{"formula": "bcc W Σ5 (210)[001] symmetrical tilt grain boundary containing H", "case": "number of solute atoms per unit GB area = 1.11 nm⁻²", "xc": "RPBE", "remark": "the same calculation in r2SCAN missed its lab check", "segregation energy at the most favorable segregation site, referenced to the lowest-energy bulk W site (negative means segregation is favorable) [eV]": -0.97}
{"formula": "TaI₅ on Al-terminated Al₃Ta(110) with 17.2 H atoms per nm² preadsorbed", "case": "in-plane cell area 1.4 nm²", "xc": "rev-vdW-DF2", "remark": "this method missed its lab check on clean surfaces; the surface itself rearranges; it may split as it lands; an adsorbed state may be short-lived; the search may have missed a lower arrangement of the layer; may include a further rebuilding of the surface; it binds differently on the clean surface", "ΔΔE_ads vs. clean surface (positive = weaker binding) [eV]": 0.79}
{"formula": "a free-standing (101) film of 8 cation layers cut from polar orthorhombic (Pca21) ZrO2", "case": "polar axis c, with 3 × (O replaced by 2 F) on each face per 37 Å² cell", "xc": "r²SCAN+rVV10", "remark": "not checked against measurements; includes the effect of the field from its faces' net charge; it may have no barrier to the lower form; only metastable", "excess stress per surface in the direction of the 5.06 Å cell edge (positive values tensile) [N/m]": 0.71, "excess in-plane normal force per unit width per face perpendicular to the 5.06 Å cell edge (positive in tension) [N/m]": 0.39, "absolute excess shear stress per surface along the 5.06 Å lattice vector [N/m]": 1.23}
{"formula": "amorphous In-Ga mixed oxide with a molar In-to-Ga ratio of 2:1", "case": "Ga atom (bonded to 4 O at 1.83 to 1.90 Å), defect-free, melt-quenched sample 6", "xc": "LAK on r²SCAN geometries", "remark": "such values missed their lab check; a learned potential made the glass", "⁷¹Ga QCC (C_Q) [MHz]": 9.9}
{"formula": "α-Al₂O₃", "case": "Na dopant on an Al site, total magnetic moment 2 μB for q = 0 and 1 μB for q = -1", "xc": "r²SCAN", "remark": "less sure for a partly filled level; from an extrapolated curve; such values missed their lab check", "structural relaxation energy of the q = 0 state from the atomic positions of the q = -1 state [eV]": 0.55, "Huang–Rhys S of the final charge state 0 after a vertical transition at the geometry of charge state -1": 7.5}
{"formula": "non-crystalline In–Ga–Zn oxide with [In]:[Ga]:[Zn] = 3:1:1", "case": "O atom (bonded to 2 In and 2 Zn; 3.79 Å from the defect) at an O vacancy holding one H (charge -1; as H on metal; the missing O was bonded to 2 In, 1 Ga and 1 Zn; nearest metals Zn at 2.0 Å, Ga at 2.1 Å, In at 2.3 Å, In at 2.5 Å and In at 3.2 Å)", "xc": "LAK on r²SCAN geometries", "remark": "such values missed their lab check; a learned potential made the glass; it may ionize in a larger cell; metals trap two of the electrons, and in HSE06 such forms are almost never as stable as charge +1", "¹⁷O QCC (C_Q) [MHz]": 3.51}
{"formula": "a perfect crystal of fluorite CoSi2", "case": "pulled normal to (111) at 0 K with the lateral lattice held and no shear, in its smallest cell, which allows no slip, tension positive", "xc": "r²SCAN", "remark": "not fully relaxed", "stress along the loading direction at 48% strain [GPa]": 16.4}
{"formula": "cassiterite (SnO₂)", "case": "Mg dopant on a Sn site, total magnetic moment 1 μB for q = -1 and 0 μB for q = -2", "xc": "r²SCAN + one-dimensional multiphonon theory with HSE06 coupling", "remark": "other routes probably dominate; such values missed their lab check badly, and real capture can be far faster", "electron capture cross-section σn at 300 K via direct multiphonon emission, defect charge q = -1 before capture [cm²]": 1.5e-24}
{"formula": "4H-SiC", "sg": "#186", "case": "K dopant on a Si site, 4H, Si(k) site, charge state +1, 2 unpaired electrons, free-carrier scattering neglected, defect concentration 1 × 10²⁰ cm⁻³, directionally averaged", "xc": "PBEsol (partly with r²SCAN force constants) + T-matrix and Boltzmann transport", "remark": "the same calculation in r2SCAN missed its lab check on dopants that give free carriers; the defect's scattering is probably a little low; leaves out scattering by the defect's spin or reorientation; from a small supercell, whose images affect the defect strongly", "lattice thermal conductivity κL at 200 K [W/mK]": 174, "lattice thermal conductivity κL at 400 K [W/mK]": 95.9, "lattice thermal conductivity κL at 600 K [W/mK]": 70.6}
{"formula": "C2 adsorbed on Al-terminated D023-ZrAl3(110)", "xc": "optB88-vdW//rev-vdW-DF2", "remark": "the same calculation in rev-vdW-DF2 missed its lab check", "reaction energy of formation from gaseous CH₄ and gaseous H₂ [eV]": 3.60}
{"formula": "monoclinic HfO₂", "case": "N-S pair (N_O–S_O), charge +1, at a 3-fold site of O, C1 symmetry, atom: the defect's N, with 1 S, 3 Hf and 1 O as neighbours", "xc": "r²SCAN", "on-site IFC along the stiffest principal axis (rest of the lattice fixed) [eV/Å²]": 31.6, "intermediate principal value of the onsite force-constant tensor Φii (all other atoms clamped) [eV/Å²]": 18.0, "lowest eigenvalue of the single-atom Hessian (all other atoms frozen) [eV/Å²]": 10.5}
{"formula": "bare (111)-oriented copper surface", "case": "surface Cu atom (bonded to 9 Cu, and to As of the adsorbate; 0.1 Å above the adsorbate-free surface's top heavy atom) beside intact adsorbed As(NMe2)3, coverage = 1.14/nm2", "xc": "RPBE ΔSCF on r²SCAN+rVV10 geometries", "remark": "its lab check passed, but had no case like this", "Cu 2p3/2 core-level binding energy (CLBE, Fermi-level reference, aligned to one measured peak) [eV]": 933.07, "Cu 2p3/2 binding energy shift relative to the substrate peak [eV]": 0.26}